Calculated properties

With B3LYP-D4/C-PCM with no outer waters, we obtain for [PbF₂(OH)]⁻(aq) (trigonal pyramidal, S = 0) an O-H bond distance (most positive H) of 0.970 angstrom, a zero-point vibrational energy of 35.4 kJ mol⁻¹ and a CN(Pb) of 3.
With ωB97M-V//ωB97X-D3(BJ), we obtain for gaseous GeMe3(NSi2H6) (name: (disilylamino)trimethylgermane) a cation relaxation energy (E_relaxed − E_neutral geometry) of -0.51 eV.